First-principles data

tetragonal Mn₂CoZn [P4mm], under 10 GPa pressure by DFT-PBEsol (remark: doubtful; without LO-TO splitting) => highest zone-center phonon frequency 290 cm-1
rhombohedral NiCd₂Zn₃O₆ [R3] by PET-OMat-S (machine-learned potential) (remark: without LO-TO splitting) => highest zone-center phonon frequency 528 cm-1
cubic Ta₂MoPd [Fm3̄m] by DFT (LDA) (remark: without LO-TO splitting) => highest zone-center phonon frequency 215 cm-1
monoclinic Ru₂Co₂Ni [P2/m], (001) plane strained biaxially by -3% by CHGNet 0.3.0 (machine-learned potential) (remark: without LO-TO splitting) => highest zone-center phonon frequency 230 cm-1
rhombohedral PtN₂O₂ [R3̄m] by MACE-MPA-0+D3(BJ) (machine-learned potential) (remark: without LO-TO splitting) => highest zone-center phonon frequency 2485 cm-1
wurtzite CdSe [P63mc], +1% biaxial strain in the (10-10) plane by DFT (LDA) (remark: without LO-TO splitting) => highest zone-center phonon frequency 188 cm-1
Mg2Cu6B [Fm-3m] by PET-MAD-S 1.6 (machine-learned potential) (remark: without LO-TO splitting) => highest zone-center phonon frequency 566 cm-1
orthorhombic Y₄AsP₂Te [Cmmm] by DFT (r2SCAN) (remark: without LO-TO splitting) => highest zone-center phonon frequency 272 cm-1